Computed values

- orthorhombic CoNi3O4 [Cmmm, No. 65], Fe(Co) center, 1 in every 4 substituted: DFT (PBE) substitution energy -0.84 eV
- cubic KRbAgAlF6 [F-43m, No. 216]: DFT (LDA) average volume per atom 14.1 Å³ per atom